Computed values

Calculations on MgSnO3 in R3c with r2SCANh yield a net magnetization of 0.00 μB per atom.

With r2SCAN, we obtain for orthorhombic Ho3NiGe2 in Pnma, No. 62 a ρ_calc of 8.92 g/cc, an E_hull (compound itself excluded from the hull) of -15 meV per atom and a density of states at the Fermi level of 0.44 per eV per atom.